First-principles data

Crystal & Space group & Theory & Result \\
\hline
Na3CuFeO4 & C2221 & r2SCAN & highest magnetic moment on any atom 3.53 Bohr magnetons; μ_0M_s 0.41 T; energy by which FM order is favored over the best competing order 42 meV per magnetic atom \\
CuC₂S₂ & P6/mmm & r²SCAN+rVV10 & formation enthalpy 0.05 eV per atom \\
MnRhPdAs & P4/nmm & r2SCAN & density ρ 9.55 g/cc; energy above the lowest-energy combination of other phases 171 meV/atom; cohesive energy per atom 4.28 eV per atom; electronic DOS g(E_F) 0.68 per eV per atom \\
Ca(HSO₄)₂·H₂O & C2/c & DD-r²SCANH & calculated E_g 10.75 eV \\
Cd₂SnSe₄ & P1 & HSE06 & calculated E_g 1.50 eV \\
RbGaS₃ & P2₁/c & HSE06 & calculated E_g 3.51 eV \\
Cs2NaAlBr6 & Fm-3m & HSE06 & calculated E_g 3.80 eV \\
Gd₂Pt₁₂B₅ & Cm & r2SCAN & formation enthalpy -0.62 eV per atom \\